DFT results

| crystal | system | theory | remark | vertical electron affinity [eV] | anion vertical detachment energy [eV] |
|---|---|---|---|---|---|
| gaseous NbI3 | name: niobium triiodide | r2SCAN-D4//ωB97X-D3(BJ) | not checked against measurements; probably a little low, as the bonds to iodine come out too short | 2.13 | 2.53 |